First-principles data

Cu<sub>2</sub>BaO<sub>2</sub> (I4<sub>1</sub>/amd, no. 141), (110) plane strained biaxially by +1.5% / DFT-PBEsol / energy relative to the unstrained cell: 2.003 meV/atom / mean in-plane stress, positive in tension: 1.553 GPa